First-principles data

| Crystal | Space group | Case | Theory | Remark | Energy per atom referenced to the P4/mmm-ordered phase with 33% unlike pairs [meV atom⁻¹] |
|---|---|---|---|---|---|
| BaSrHf2O6 | P4/mmm | P4/mmm order with 67% unlike pairs | AM05 | doubtful: it includes the strain energy of another functional's geometry | 1.660 |